DFT results

r2SCAN meta-GGA predicts that CsCl-type LaCd (space group Pm-3m) (remark: metallic, and in good metals electrons carry most of the heat) has a bulk over shear modulus of 2.54, a longitudinal sound speed of 3.22 km/s, a transverse sound speed of 1.63 km/s, a mean sound speed of 1.83 km/s, a Debye temperature of 175 K and a minimum lattice thermal conductivity of 0.37 W/(m K).

r2SCAN+rVV10 gives cesium tin sulfide (Cs<sub>2</sub>SnS<sub>4</sub>) (space group No. 12) an electron mass (along b) of 0.52 m_e, an electron mass (at 4° from c) of 0.93 m_e and an electron mass (at 4° from the normal to the bc plane) of 3.2 m_e.

r2SCAN+rVV10 gives KSb5S8 (space group Pc) a band centre from the valence band top (filled shells, S 3p) of -2.40 eV.

r2SCAN meta-GGA predicts that MgVCu<sub>4</sub>Al<sub>2</sub> intermetallic (space group No. 123) has a mean Bader charge (Mg) of 1.60 e, a mean Bader charge (V) of 0.97 e, a mean Bader charge (Cu) of -1.23 e and a mean Bader charge (Al) of 1.18 e.

r2SCAN meta-GGA gives Ti2Co3Ge (space group P63/mmc) (remark: metallic, and in good metals electrons carry most of the heat) a bulk over shear modulus of 4.27, a longitudinal sound speed of 5.73 km/s, a transverse sound speed of 2.42 km/s, a mean sound speed of 2.74 km/s, a Debye temperature of 351 K and a minimum lattice thermal conductivity of 1.1 W/(m K).

r2SCAN+rVV10 predicts that phosphorus heptabromide (PBr<sub>7</sub>) (space group No. 62) has a formation energy of -0.27 eV per atom.

r2SCAN meta-GGA gives ScVPd6 (space group P4/mmm) a quadrupole coupling size (V) of 2.29 MHz and a highest NQR line (V) of 0.492 MHz.

r2SCAN meta-GGA gives titanium vanadium phosphide (TiVP) (space group No. 62) a shear modulus of 126 GPa, a Young's modulus of 311 GPa, a Poisson ratio of 0.24, a density of 5.34 g/cm³, a hydrostatic bulk modulus of 196 GPa and a universal anisotropy index of 0.25.

r2SCAN meta-GGA predicts that Ti<sub>2</sub>Pd<sub>2</sub>In intermetallic (space group No. 136) has an interband ε2 (3 eV) of 12 and an interband ε2 (5 eV) of 11.

r2SCAN+rVV10 gives Ho<sub>2</sub>(CO<sub>3</sub>)(OH)<sub>4</sub> (space group No. 14) a mean Bader basin volume (Ho) of 12.6 Å³, a mean Bader basin volume (H) of 2.4 Å³, a mean Bader basin volume (C) of 3.3 Å³ and a mean Bader basin volume (O) of 14.4 Å³.

r2SCAN meta-GGA predicts that Ta<sub>6</sub>NiGa<sub>2</sub> intermetallic (space group No. 189) has a colour CIELAB (L*) of 78, a colour CIELAB (a*) of 0.00, a colour CIELAB (b*) of 2 and a colour CIELAB (C*) of 2.

r2SCAN meta-GGA predicts that Y<sub>2</sub>NCl<sub>3</sub> (space group No. 60) has a mean electron effective mass of 1.30 electron masses.

r2SCAN meta-GGA gives strontium platinum arsenide (SrPt<sub>4</sub>As<sub>6</sub>) (space group No. 15) a mean Bader charge (Sr) of 1.48 e, a mean Bader charge (Pt) of -0.52 e and a mean Bader charge (As) of 0.10 e.

HSE06 hybrid DFT gives cesium sodium thallium antimonide (Cs<sub>2</sub>NaTlSb<sub>2</sub>) (space group No. 72) a theoretical band gap of 0.66 eV.

r2SCAN shifted to the HSE06 gap gives francium protactinium fluoride (Fr<sub>3</sub>PaF<sub>8</sub>) (space group No. 139) a refractive index at long wavelengths of 1.54, an electronic permittivity of 2.37, a refractive index at 589 nm of 1.55, a birefringence at long wavelengths of 0.001, a birefringence at 589 nm of 0.001 and a Abbe number of 65.

r2SCAN meta-GGA predicts that Ta<sub>5</sub>MnFe<sub>4</sub> intermetallic (space group No. 123) has a site moments (Mn) of -0.11 μB.

r2SCAN+rVV10 predicts that C<sub>16</sub>H<sub>16</sub>Cl<sub>2</sub>N<sub>2</sub>O<sub>3</sub> (space group No. 2) has a nearest neighbours (C–Cl) of 1.74 Å.

r2SCAN meta-GGA predicts that Ti<sub>2</sub>WPt intermetallic (space group No. 123) has a unscreened plasma energy of free electrons of 4.93 eV, a least unscreened plasma energy over polarisations of 3.52 eV, a lowest plasmon of 13.46 eV, a plasmonic quality −ε1/ε2 at 633 nm of 0.28, a sunlight absorbed by an opaque piece of 37 % and a daylight through a 10 nm film of 18 %.

r2SCAN meta-GGA gives Ca2YCu (space group P4mm) a theoretical band gap of 0.00 eV.

r2SCAN+rVV10 predicts that CaSnSe<sub>2</sub>F (space group No. 129) has a permittivity at 633 nm (ε1) of 3.1 and a permittivity at 633 nm (ε2) of 2.2.

HSE06 hybrid DFT predicts that silver palladium fluoride (Ag<sub>2</sub>PdF<sub>5</sub>) (space group No. 15) has a theoretical band gap of 2.74 eV.

r2SCAN meta-GGA gives MgCo<sub>3</sub>Ga<sub>2</sub> intermetallic (space group No. 123) (remark: metallic, and in good metals electrons carry most of the heat) a bulk over shear modulus of 1.28, a longitudinal sound speed of 5.44 km/s, a transverse sound speed of 3.36 km/s, a mean sound speed of 3.71 km/s, a Debye temperature of 476 K and a minimum lattice thermal conductivity of 1.3 W/(m K).

r2SCAN meta-GGA gives Fe2Pt3 (space group Fdd2) a sizes of spin moments (with spin-orbit coupling, Fe) of 3.35 μB, a sizes of spin moments (with spin-orbit coupling, Pt) of 0.40 μB and a net spin moment (with spin-orbit coupling) of 7.67 μB per formula unit.

r2SCAN meta-GGA gives Ge(TeO<sub>3</sub>)<sub>2</sub> (space group No. 14) a formation energy of -1.32 eV per atom.

HSE06 hybrid DFT predicts that rubidium tin chloride (RbSn<sub>2</sub>Cl<sub>5</sub>) (space group No. 140) has a theoretical least direct gap of 3.88 eV, a theoretical band gap with spin-orbit coupling of 3.73 eV and a theoretical least direct gap with spin-orbit coupling of 3.82 eV.

r2SCAN meta-GGA gives BaFe2Ga9 (space group P6/mmm) a net magnetic moment of 0.00 μB per atom.

r2SCAN+U predicts that Li<sub>2</sub>MnCr(PO<sub>4</sub>)<sub>2</sub> (space group No. 11) has an electrons per atom (filled shells, Mn 3d) of 5.2, a band centre from the valence band top (filled shells, Mn 3d) of -3.72 eV, an electrons per atom (filled shells, Cr 3d) of 4.4, a band centre from the valence band top (filled shells, Cr 3d) of -1.80 eV, an electrons per atom (filled shells, P 3p) of 1.1 and a band centre from the valence band top (filled shells, P 3p) of -8.06 eV.

r2SCAN meta-GGA gives Ti<sub>2</sub>Pt<sub>9</sub>Al intermetallic (space group No. 123) a states at Fermi level with spin-orbit coupling of 0.36 per eV per atom and a cohesive energy with spin-orbit coupling of 5.79 eV/atom.

r2SCAN meta-GGA gives titanium copper telluride (Ti<sub>6</sub>CuTe<sub>2</sub>) (space group No. 189) a nearest neighbours (Ti–Cu) of 2.47 Å and a nearest neighbours (Ti–Te) of 2.78 Å.

r2SCAN+rVV10 gives barium gold selenide (Ba<sub>2</sub>AuSe) (space group No. 59) a bulk modulus of 34 GPa.

r2SCAN+rVV10 predicts that TlNpS<sub>2</sub>Cl (space group No. 11) has a largest spin moment within a sphere of 2.87 μB.

r2SCAN meta-GGA predicts that Mn4NiAuN2 (space group P-6m2) has a field gradient Vzz (Ni) of -3.50 ×10²¹ V/m², a field gradient's asymmetry (Ni) of 0.92, a quadrupole coupling size (Ni) of 13.7 MHz, a highest NQR line (Ni) of 7.75 MHz, a field gradient Vzz (N) of -0.97 ×10²¹ V/m² and a field gradient's asymmetry (N) of 0.29.